r2SCAN+rVV10 gives Ca3PN(110) [Pm-3m] on a CuAlS2(101) [I-42d] substrate a work of separation per unit area of 1.42 J m⁻², a shortest nearest-neighbour distance across the interface of 1.85 Å and a dipole-induced potential shift at the interface of -2.27 eV. r2SCAN+rVV10 gives Mg(10-10) [P6_3/mmc] on a BiTi8O7(010) [Cmmm] substrate, coincidence cell 2 a work of separation per unit area of 1.19 J m⁻², a shortest nearest-neighbour distance across the interface of 2.36 Å and a contact potential difference of 0.623 eV. r2SCAN+rVV10 gives Pm-3m YPt3(100) on Fm-3m Rh(100), fit 2 a work of separation per unit area of 4.37 J m⁻², a shortest nearest-neighbour distance across the interface of 2.59 Å and a contact potential difference of 0.0838 eV. r2SCAN+rVV10 predicts that Au(111) [Fm-3m] on a Ta2Si(112) [I4/mcm] substrate has a work of separation per unit area of 3.31 J m⁻², a shortest nearest-neighbour distance across the interface of 2.46 Å and a contact potential difference of 1.11 eV. r2SCAN+rVV10 predicts that LaSn3(100) [Pm-3m] on a TiN(100) [Fm-3m] substrate has a work of separation per unit area of 1.20 J m⁻², a shortest nearest-neighbour distance across the interface of 2.41 Å and a contact potential difference of 0.513 eV. r2SCAN+rVV10 predicts that MgO(100) [Fm-3m] on a Ba2PdF6(100) [Cmce] substrate has a work of separation per unit area of 0.862 J m⁻², a shortest nearest-neighbour distance across the interface of 1.99 Å and a dipole-induced potential shift at the interface of -0.0699 eV. r2SCAN+rVV10 gives Cr2O3(01-12) [R-3c] on a Fe2O3(01-12) [R-3c] substrate, coincidence cell 2 a work of separation per unit area of 3.19 J m⁻², a shortest nearest-neighbour distance across the interface of 1.93 Å and a dipole-induced potential shift at the interface of -0.214 eV. r2SCAN+rVV10 gives TiSe(10-10) [P6_3/mmc] on a Hf2Si(001) [I4/mcm] substrate a work of separation per unit area of 2.86 J m⁻², a shortest nearest-neighbour distance across the interface of 2.57 Å and a contact potential difference of -0.325 eV.